CrF₆Y (#225)
functional: r2SCAN+U
separation of the two highest valence bands in the VBM spin channel: 0.00 eV

Tl3Ni2PaO6 (C2/m)
functional: r2SCAN+U
separation of the two highest valence bands in the VBM spin channel: 0.00 eV

FeO₅PZn (#9)
functional: r2SCAN+U
separation of the two highest valence bands in the VBM spin channel: 0.00 eV

Ba5AlIr2O11 (Pnma)
functional: r2SCAN
separation of the two highest valence bands in the VBM spin channel: 0.00 eV

FeO₆V₂ (#14)
functional: r2SCAN+U
separation of the two highest valence bands in the VBM spin channel: 0.00 eV

C₆CrCs₂LiN₆ (#14)
functional: r2SCAN
separation of the two highest valence bands in the VBM spin channel: 0.00 eV

Cl₆Cs₂MoNa double perovskite (#225)
functional: r2SCAN+U+rVV10
separation of the two highest valence bands in the VBM spin channel: 0.11 eV

CuF₆PbRb (#74)
functional: r2SCAN
separation of the two highest valence bands in the VBM spin channel: 0.57 eV